PbB2O4 (P21/c) by r²SCAN → volume per atom 10.6 Å3/atom
Sr3GeSe4 (I-43m) by r2SCAN+rVV10 → E_form -1.77 eV/atom
NiAsTe(100) slab (P213), slab: large by r²SCAN → Ead of H using r²SCAN 0.03 eV, r²SCAN adsorption energy of CO -0.87 eV, r2SCAN adsorption energy of H relative to that of CO 0.90 eV
FeNiSb (F-43m) by r²SCAN → mass per unit volume 7.95 g cm⁻³, energy relative to the most stable decomposition products 107 meV per atom, cohesive energy Ec 4.02 eV/atom, density of states at the Fermi level 0.10 per eV per atom
TiO2 (titanium oxide) (Pmmn), ISPIN = 1 by r²SCAN → mass per unit volume 3.86 g cm⁻³, cohesive energy Ec 6.72 eV/atom; vs expt.: TiO2 (phase not stated): cohesive energy = 6.45 eV per atom (heats of formation); TiO2 (rutile, P42/mnm): density = 4260 kg/m³ (298 K)
MnTi2O5 (manganese titanium oxide) (Cmcm) by r²SCAN → calculated bandgap energy 1.21 eV
TaNbSnC (tantalum niobium tin carbide) (P63/mmc) by r²SCAN → magnetic moment per atom 0.00 Bohr magnetons per atom
Sr2CdWO6 (P21/c) by r2SCAN+rVV10 → magnetic moment per atom 0.00 Bohr magnetons per atom